formula  space group  functional  result
Ca2LaPt2  P2_1/m  r²SCAN  elastic constant (C44) 20.9 GPa; elastic constant (C55) 15.4 GPa; elastic constant (C66) 30.7 GPa; elastic constant (C15) -4.0 GPa; elastic constant (C25) 0.0 GPa; elastic constant (C35) 1.3 GPa
NiPt12Zn3  P4/mmm  r²SCAN  mean Bader charge (Ni) 0.56 e; mean Bader charge (Pt) -0.25 e; mean Bader charge (Zn) 0.81 e
Br4I2PaTl2  C2/m  r2SCAN+rVV10  electron density of states mass 2.5 m_e; effective density of conduction states at 300 K 9.8e+19 per cm³; distance to the next conduction band of its spin 0.04 eV; distance to the conduction bottom of the other spin 0.49 eV; hole density of states mass 14 m_e; effective density of valence states at 300 K 1.3e+21 per cm³
CrMo4Ta3  P4/mmm  r²SCAN  states at Fermi level with spin-orbit coupling 0.47 per eV per atom